Simulation summary

- monoclinic HfO2 (P21/c), Nb on Hf's site next to interstitial H, charge +1, spin 1/2, about C1 symmetry, nucleus: Nb with 7 O at 2.05 to 2.20 Å and 1 H at 2.33 Å, part of the defect and with the most spin: PBEsol on HSE06 geometries net spin on the atom (in its Voronoi cell) 0.686 electrons
- alpha-quartz SiO₂, Pb substituting for Si, charge -1, spin 1/2, about C1 symmetry, nucleus: Pb with 4 O at 2.10 to 2.18 Å, part of the defect and with the most spin: HSE06 net spin on the atom (in its Voronoi cell) 0.331 electrons, net s spin on the atom (in its PAW sphere) 0.271 electrons, net p spin on the atom (in its PAW sphere) -0.007 electrons, net d spin on the atom (in its PAW sphere) 0.005 electrons
- bixbyite In₂O₃, pair made of Zr substituting for In and an O interstitial, charge 0, spin 1/2, on the In site with 6 O at a mean 2.19 Å, about C1 symmetry, nucleus: In with 6 O at 2.12 to 2.27 Å, 2.59 Å from the atom with the most spin: r2SCAN on HSE06 geometries (remark: this charge is never the stable one) net spin on the atom (in its Voronoi cell) 0.002 electrons
- β-Si₃N₄ (#176), Hg substituting for Si, charge -1, spin 1/2, about Cs symmetry, nucleus: Si with 4 N at 1.69 to 1.73 Å, 1.69 Å from the atom with the most spin: DD-PBE0 on HSE06 geometries net spin on the atom (in its Voronoi cell) 0.006 electrons
- monoclinic ZrO₂ (#14), Ru substituting for Zr, charge -3, spin 1/2, about C1 symmetry, nucleus: Zr with 7 O at 1.98 to 2.30 Å, 3.65 Å from the atom with the most spin: DD-PBE0 on HSE06 geometries (remark: this charge is never the stable one) net spin on the atom (in its Voronoi cell) 0.008 electrons
- diamond-cubic Ge (#227), Ag substitutional, at the measured lattice, charge -2, spin 1/2, about Cs symmetry, nucleus: Ge with 4 Ge at 2.43 to 2.46 Å, 6.17 Å from the atom with the most spin: PBEsol on HSE06 geometries (remark: probably depends on the cell's size; sensitive to the k-mesh) net spin on the atom (in its Voronoi cell) 0.013 electrons
- 3C-SiC, Cu substituting for Si, 3C polytype, charge -2, spin 1/2, about C1 symmetry, nucleus: C with 3 Si at 1.80 to 1.83 Å and 1 Cu at 2.03 Å, 2.03 Å from the atom with the most spin: r2SCAN on HSE06 geometries net spin on the atom (in its Voronoi cell) 0.095 electrons
- zinc-blende GaP, Au substituting for Ga, charge +1, spin 3/2, about Td symmetry, nucleus: P with 4 Ga at 2.36 Å, 9.74 Å from the atom with the most spin, mean of 12 alike: HSE06 (remark: the ground state is unsure) net spin on the atom (in its Voronoi cell) 0.010 electrons, net p spin on the atom (in its PAW sphere) 0.006 electrons
- hexagonal La₂O₃ (#164), Mn substituting for La, charge 0, spin 2, about C1 symmetry, nucleus: La with 7 O at 2.34 to 2.98 Å, 3.91 Å from the atom with the most spin: HSE06 net spin on the atom (in its Voronoi cell) 0.003 electrons, net d spin on the atom (in its PAW sphere) 0.001 electrons
- Si-I, pair made of an Au substitutional and a Cr interstitial defect, charge 0, spin 3/2, about C3v symmetry, nucleus: Si with 4 Si at 2.36 Å, 6.07 Å from the atom with the most spin, mean of 6 alike: r2SCAN on HSE06 geometries (remark: may be spin-contaminated; sensitive to the k-mesh) net spin on the atom (in its Voronoi cell) -0.022 electrons
- alpha-Al₂O₃, Co substituting for Al, charge -1, spin 3/2, about C3 symmetry, nucleus: Co with 6 O at 1.97 to 2.14 Å, part of the defect and with the most spin: HSE06 net spin on the atom (in its Voronoi cell) 2.710 electrons, net s spin on the atom (in its PAW sphere) 0.006 electrons, net p spin on the atom (in its PAW sphere) 0.018 electrons, net d spin on the atom (in its PAW sphere) 2.672 electrons
- ZB GaAs, W substituting for Ga, charge 0, spin 1/2, about D2d symmetry, nucleus: Ga with 4 As at 2.45 to 2.46 Å, 8.02 Å from the atom with the most spin, mean of 4 alike: DD-PBE0 on HSE06 geometries (remark: the ground state is unsure) net spin on the atom (in its Voronoi cell) 0.002 electrons